{"compound": "pair of neutral Ag and Pt atoms in vacuum", "system": "lowest-energy state found, classical scattering from the repulsive branch, as a function of c.m. collision energy", "method": "scalar-relativistic LDA", "remark": "not checked against measurements", "momentum-transfer cross section (at 100 eV) [Å²]": 5.35, "momentum-transfer cross section (at 300 eV) [Å²]": 3.54, "momentum-transfer cross section (at 1000 eV) [Å²]": 2.07, "momentum-transfer cross section (at 3000 eV) [Å²]": 1.18}
{"compound": "an isolated pair of neutral Zn and Sn atoms", "system": "lowest electronic state found, classical scattering by the repulsive part of the potential, by centre-of-mass energy", "method": "scalar-relativistic LDA", "remark": "not checked against measurements", "momentum-transfer cross section (at 100 eV) [Å²]": 4.40, "momentum-transfer cross section (at 300 eV) [Å²]": 2.84, "momentum-transfer cross section (at 1000 eV) [Å²]": 1.55, "momentum-transfer cross section (at 3000 eV) [Å²]": 0.821}